Formula & Symmetry & System & Method & Result \\
\hline
GaMo & Cmcm & - & DFT-HSE06 & density of states within about 0.2 eV of the Fermi level 0.603 states/eV per atom; mean Fermi velocity 4.716 10⁵ m/s \\
Ti2IrGe5 & C222 & - & rSCAN & density of states within about 0.2 eV of the Fermi level 0.462 states/eV per atom \\
PbGa$_{2}$Mg$_{4}$Ba & P4/mmm & - & DFT-r2SCAN & density of states within about 0.2 eV of the Fermi level 0.323 states/eV per atom \\
SbGa$_{2}$NAs$_{2}$ & Imm2 & - & DFT-HSE06 & density of states within about 0.2 eV of the Fermi level 0.256 states/eV per atom \\
vanadium digermanide (VGe$_{2}$) & I4/mmm & [001]–[110] shear strain: +1.8% & r2SCAN+D3(BJ)-ATM & density of states within about 0.2 eV of the Fermi level 0.402 states/eV per atom; mean Fermi velocity 5.213 10⁵ m/s; energy relative to the unstrained cell 2.311 meV/atom; shear stress 2.858 GPa \\
1T-titanium(IV) sulfide & P-3m1 & uniaxially strained by -2% along [11-20] & r2SCAN+rVV10 & density of states within about 0.2 eV of the Fermi level 0.081 states/eV per atom; energy relative to the unstrained cell 3.877 meV/atom; uniaxial stress, positive in tension -2.965 GPa \\
InCu$_{2}$ & Cmcm & at a pressure of 2 GPa & WC & density of states within about 0.2 eV of the Fermi level 0.273 states/eV per atom \\
Al$_{2}$CuRh & P6$_{3}$mc & - & DFT (LDA) & density of states within about 0.2 eV of the Fermi level 0.374 states/eV per atom \\
TiMo$_{2}$Si$_{3}$ & Amm2 & - & rev-vdW-DF2 & density of states within about 0.2 eV of the Fermi level 0.166 states/eV per atom \\
IrPdNi2Ge2 & P4mm & - & DFT-PBEsol & density of states within about 0.2 eV of the Fermi level 0.416 states/eV per atom; shear modulus (Hill average) 57.42 GPa; Young's modulus (Hill average) 158.2 GPa; elastic constant C11 252.6 GPa; elastic constant C12 201.6 GPa; elastic constant C13 172.2 GPa \\
In$_{3}$Sc$_{2}$Ca & P4/mmm & - & optB86b-vdW & density of states within about 0.2 eV of the Fermi level 0.775 states/eV per atom \\
SrMgSi3 & I-4m2 & - & AM05+SOC & density of states within about 0.2 eV of the Fermi level 0.319 states/eV per atom \\
zirconium(IV) telluride (ZrTe$_{2}$) & P6$_{3}$mc & - & r2SCAN+D3(BJ) & density of states within about 0.2 eV of the Fermi level 0.250 states/eV per atom \\
Co2AlGe & P4/mmm & on the lattice of Co2AlSi & GAM & density of states within about 0.2 eV of the Fermi level 0.314 states/eV per atom; mean Fermi velocity 5.395 10⁵ m/s; spin polarisation near the Fermi level 38.57 %; largest spin moment on one atom 0.654 μB \\
In3Ga & Pm-3m & on the lattice of Mg3Ga & optPBE-vdW & density of states within about 0.2 eV of the Fermi level 0.452 states/eV per atom; mean Fermi velocity 11.63 10⁵ m/s \\
AgCd$_{2}$Fe & P4/mmm & (001) plane strained biaxially by +3%, remaining dimensions unchanged & DFT (LDA) & density of states within about 0.2 eV of the Fermi level 0.628 states/eV per atom; mean Fermi velocity 4.843 10⁵ m/s; spin polarisation near the Fermi level -46.08 %; largest spin moment on one atom 2.518 μB \\
In$_{3}$AlBa & I4mm & - & HSEsol & density of states within about 0.2 eV of the Fermi level 0.211 states/eV per atom \\
L12 Co$_{3}$Ta & Pm-3m & (001) in-plane biaxial strain of +1.5% & DFT-PBEsol & density of states within about 0.2 eV of the Fermi level 1.021 states/eV per atom; mean Fermi velocity 2.477 10⁵ m/s; energy relative to the unstrained cell 6.593 meV/atom; mean in-plane stress, positive in tension 5.857 GPa \\
GaTi$_{2}$N & R-3m & - & DFT (LDA) & density of states within about 0.2 eV of the Fermi level 0.405 states/eV per atom; mean Fermi velocity 3.386 10⁵ m/s \\
TaTi$_{2}$Sb & P4/mmm & - & DFT-HSE06 & density of states within about 0.2 eV of the Fermi level 0.604 states/eV per atom; mean Fermi velocity 3.946 10⁵ m/s \\
ScHfIrAg & F-43m & on the lattice of ScHfIrRh & mBEEF & density of states within about 0.2 eV of the Fermi level 0.654 states/eV per atom; mean Fermi velocity 4.281 10⁵ m/s \\
L21 AlCu$_{2}$Ti & - & uniaxially strained by +3% along [110] & SCAN & density of states within about 0.2 eV of the Fermi level 0.406 states/eV per atom; mean Fermi velocity 5.181 10⁵ m/s \\
V$_{3}$WC$_{4}$ & Amm2 & keeping the WSi$_{3}$C$_{4}$ lattice & r2SCAN+SOC & density of states within about 0.2 eV of the Fermi level 0.659 states/eV per atom \\
antiperovskite InLa$_{3}$O & Pm-3m & uniaxially strained by +1.5% along [110] & DFT-PBEsol & density of states within about 0.2 eV of the Fermi level 0.624 states/eV per atom; energy relative to the unstrained cell 1.759 meV/atom; uniaxial stress, positive in tension 1.449 GPa \\